Calculated properties

rhombohedral AuRuF6 [R-3] by r2SCAN meta-GGA -> electron density of states mass 4.7 m_e, effective density of conduction states at 300 K 2.6e+20 per cm³, distance to the next conduction band of its spin 0.14 eV, distance to the conduction bottom of the other spin 1.67 eV, hole mass 1.3 m_e, hole density of states mass 5.0 m_e